Calculated properties

Formula & Symmetry & Theory & Result \\
\hline
Ru4Ta5Y & P4/mmm & DFT (PBEsol) & average volume per atom 16.8 Å^3/atom \\
BF(N1CC1)2, 400 °C & - & B3LYP-D3(BJ) saddle energies with OrbMol vibrations in transition-state theory & base-10 logarithm of the selectivity for oxide 1.02 \\